Simulation summary

When the (100) face of CoNiCu (Imm2, No. 44) (thickness t = 3.7 Å) is calculated with PBEsol, the density of states within about 0.2 eV of the Fermi energy is 1.328 states/eV per atom, the spin polarization ratio near the Fermi energy is -75.54 % and the maximum local spin moment is 1.903 μB.
When a neutral Mo-on-Hf antisite (site 1 of 2) in Hf3MoC4 (R-3m) (32-atom cell) is calculated with PBE, the density of states within about 0.4 eV of the Fermi energy is 0.272 states/eV per atom.
When OsO2 (P4_2/mnm, No. 136) is calculated with PBEsol, the density of states within about 0.2 eV of the Fermi energy is 0.483 states/eV per atom.
When FeCoPt6Ni4 (I4/mmm, No. 139) is calculated with EAM (force field), the B0 is 217 GPa.